At the DFT (PBEsol) level, NaCuBrI in P3m1 shows a formation energy from the elements of -0.88 eV/atom.
At the r2SCAN+rVV10 level, Ca3Ag2Sn2Sb4 in P-3m1, #164 shows an electronic DOS in a window of about ±0.4 eV centered on the Fermi energy of 0.151 states/eV per atom.